HSE run on cubic Cs3ZnF5 (P-43m) finished: calculated least direct gap = 6.18 eV
HSE run on monoclinic SnSi2O5 (C2/c) finished: calculated least direct gap = 4.66 eV